{"compound": "monoclinic SnGe2Sb2Te6", "space_group": "#8", "method": "r2SCAN+rVV10", "density of states within about 0.4 eV of the Fermi energy [states/eV per atom]": 0.175}
{"compound": "cubic TiNbCo4", "space_group": "#216", "system": "Sc-for-Nb substitution, 1 in 4", "method": "revPBE", "density of states within about 0.4 eV of the Fermi energy [states/eV per atom]": 1.405}
{"compound": "trigonal SnGeSi", "space_group": "#156", "method": "WC", "density of states within about 0.4 eV of the Fermi energy [states/eV per atom]": 0.100}
{"compound": "tetragonal MnCoPd3Pt3", "space_group": "#115", "method": "revPBE", "density of states within about 0.4 eV of the Fermi energy [states/eV per atom]": 1.077, "spin polarization P close to the Fermi level [%]": -26.39, "maximum local spin moment [Bohr magnetons]": 3.828}
{"compound": "hexagonal nickel monotelluride", "system": "(11-20) slab, 4.0 Å film", "method": "r²SCAN", "remark": "doubtful", "density of states within about 0.4 eV of the Fermi energy [states/eV per atom]": 1.025}
{"compound": "LaHg2", "space_group": "P6/mmm", "system": "Ca substituting for La, under -3% of biaxial strain in the (0001) plane, 1 in 12", "method": "GGA-PBE", "density of states within about 0.4 eV of the Fermi energy [states/eV per atom]": 0.792}
{"compound": "trigonal NbMoCN", "space_group": "#156", "system": "neutral vacant C site, 36-atom cell", "method": "revTPSS", "density of states within about 0.4 eV of the Fermi energy [states/eV per atom]": 0.361}
{"compound": "tetragonal NiPt7", "space_group": "#123", "system": "far pair", "method": "TPSS", "density of states within about 0.4 eV of the Fermi energy [states/eV per atom]": 1.456, "spin polarization P close to the Fermi level [%]": -20.09, "total magnetization of the cell [Bohr magnetons]": 5.162, "maximum local spin moment [Bohr magnetons]": 0.901}
{"compound": "rhombohedral Ta6NbC7", "space_group": "#166", "system": "Si-for-C substitution (site 4 of 4), 14.3% Si", "method": "GGA-PBEsol", "density of states within about 0.4 eV of the Fermi energy [states/eV per atom]": 0.408}
{"compound": "C15 TaV2", "space_group": "Fd-3m", "method": "GGA-PBEsol", "density of states within about 0.4 eV of the Fermi energy [states/eV per atom]": 1.321}
{"compound": "cubic Hf4C3N", "space_group": "#221", "system": "Se-for-C substitution, 1 in 12", "method": "LAK", "remark": "doubtful: the k-mesh, or the interpolation on it, may be too coarse", "density of states within about 0.4 eV of the Fermi energy [states/eV per atom]": 0.167}
{"compound": "hexagonal Cu12AlZnBi2", "space_group": "#187", "system": "Pb-for-Bi substitution, 16.7% Pb", "method": "GGA-PBEsol", "density of states within about 0.4 eV of the Fermi energy [states/eV per atom]": 0.298}